Calculated properties

We ran r2SCAN-L on Sn2MoS3Te3 (P3m1) and found that its density of states within about 0.2 eV of the Fermi energy is 0.491 states/eV per atom.

When tetragonal ScPtPd2 (P4/mmm, #123) (external pressure of 5 GPa) is calculated with mBEEF, the density of states within about 0.2 eV of the Fermi energy is 0.697 states/eV per atom and the average Fermi velocity is 3.866 10⁵ m/s.

We ran rev-vdW-DF2 on GeSi9C2 (Pmm2) (+0.8% uniaxial strain along [100]) and found that its density of states within about 0.4 eV of the Fermi energy is 0.049 states/eV per atom.

We ran HSE06 on GePb3SiC4Sn (P1) and found that its heat of formation is 0.97 eV atom⁻¹.

When tetragonal RbKHgO2 (I4mm, #107) is calculated with PBEsol, the heat of formation is -1.09 eV atom⁻¹.

When rhombohedral Hf2CrN (R-3m, #166) is calculated with PET-OMat-S (machine-learned potential), the elastic tensor component C44 is 47.04 GPa, the Poisson's ratio (Hill) is 0.274, the longitudinal wave velocity of the polycrystalline aggregate is 4.239 km/s, the transverse acoustic velocity vT in polycrystalline form is 2.365 km/s and the Debye temperature from elastic constants is 315.1 K.

When monoclinic AgBSe2 (Cc, #9) (external pressure of 2 GPa) is calculated with N12-SX, the theoretical electronic band gap is 1.69 eV.

When V2NbFe (Fm-3m) is calculated with revTPSS, the average volume per atom is 13.2 A^3/atom.

When half-Heusler TiPtGe (F-43m, #216) (under biaxial strain of -1.6% in the (001) plane) is calculated with GLLB-SC, the theoretical minimum direct energy gap is 2.258 eV.

When Nb6VAl (Cmmm) is calculated with PBEsol (remark: without LO-TO splitting), the highest Γ-point phonon frequency is 339 1/cm.

When trigonal TiTa2V3N6 (P3m1, #156) is calculated with r2SCAN+D3(BJ), the density of states within about 0.4 eV of the Fermi energy is 0.310 states/eV per atom.

We ran HSE06 on rhombohedral K2PbSe2O8 (R-3m, #166) and found that its max. Γ phonon freq. (computed cell) is 932.1 1/cm.

When orthorhombic Y2CoNiIn4 (Amm2, #38) is calculated with SOGGA11, the average volume per atom is 22.2 A^3/atom.

We ran HSE06 on CdHgSe2 (P3m1) and found that its theoretical electronic band gap is 0.55 eV.

When tetragonal Mg2Y6Ga3Si (I4mm, #107) (under biaxial strain of -2.4% in the (001) plane) is calculated with HISS, the density of states within about 0.4 eV of the Fermi energy is 0.452 states/eV per atom, the ΔE vs. the undeformed cell is 8.499 meV/atom and the mean in-plane stress (negative in compression) is -2.109 GPa.

When orthorhombic SrSn2 (Pnma, #62) is calculated with PET-OMAD-S (machine-learned potential), the bulk modulus B is 26 GPa.

We ran HISS on ErSi2 (I41/amd) (remark: doubtful: it relaxed to a cell whose proportions differ from the given one's by over 8%) and found that its average volume per atom is 19.6 A^3/atom.

When monoclinic CsGaBr3 (C2/m, #12) is calculated with r2SCAN, the average volume per atom is 39.7 A^3/atom.

When orthorhombic Cu2ZnSiS4 (external pressure of 5 GPa) is calculated with r2SCAN (remark: without LO-TO splitting), the highest Γ-point phonon frequency is 546 1/cm.

When orthorhombic HfTaGa (Fmmm, #69) is calculated with PBEsol, the heat of formation is -0.39 eV atom⁻¹.

When cubic RuPd3 (Pm-3m, #221) is calculated with r2SCAN, the density of states within about 0.2 eV of the Fermi energy is 1.454 states/eV per atom, the average Fermi velocity is 3.483 10⁵ m/s, the Drude plasma energy ħω_p averaged over directions is 7.490 eV and the direction-averaged resistivity scaling figure of merit (ρ0λ) is 4.557 10⁻¹⁶ Ω m².

We ran r2SCANh on NbRuAs (F-43m) (on the lattice of NbRuSb) and found that its theoretical minimum direct energy gap is 2.230 eV.

When tetragonal HfWSn (I4/mmm, #139) is calculated with PET-MAD-S 1.6 (machine-learned potential) (remark: without LO-TO splitting), the highest Γ-point phonon frequency is 203 1/cm.

We ran PET-OMat-S (machine-learned potential) on hexagonal Zr3RhAl3Ge2 (P-62m, #189) and found that its bulk modulus B is 122 GPa.

When MgBiS2I (C2/m) is calculated with HSE06, the bulk modulus B is 34 GPa.

We ran r2SCAN on rock-salt ScSe (under biaxial strain of -2% in the (001) plane) (remark: without LO-TO splitting) and found that its highest Γ-point phonon frequency is 270 1/cm.

We ran r2SCAN on tetragonal LaY2AlN (P4/mmm, #123) and found that its density of states within about 0.4 eV of the Fermi energy is 0.421 states/eV per atom, its modulus of rigidity (Hill average) is 58.96 GPa, its Hill Young's modulus EH is 143.3 GPa, its max. Γ phonon freq. (computed cell) is 382.5 1/cm, its Poisson's ratio (Hill) is 0.215 and its longitudinal wave velocity of the polycrystalline aggregate is 5.654 km/s.

We ran r2SCAN+SOC on hexagonal Ti6HfAl (P-6m2, #187) (under biaxial strain of -0.5% in the (0001) plane) and found that its density of states within about 0.2 eV of the Fermi energy is 0.811 states/eV per atom, its ΔE vs. the undeformed cell is 0.603 meV/atom and its mean in-plane stress (negative in compression) is -1.196 GPa.

We ran HSE06 on tetragonal ordered Hf1.5Ti0.5Pd (P4mm, #99) (under biaxial strain of -0.8% in the (001) plane) and found that its average volume per atom is 18.6 A^3/atom.

When SrLaAuS3 (Cmcm) is calculated with r2SCAN, the mh* (harmonic average over directions) is 0.638 m_0.

When tetragonal TaNb2Mn3 (P4/mmm, #123) is calculated with HSE06, the theoretical electronic band gap is 0.00 eV.

When Mg4CuGa (I422) is calculated with HSE03, the elastic tensor component C33 is 83.47 GPa, the elastic tensor component C44 is 29.00 GPa and the Poisson's ratio (Hill) is 0.329.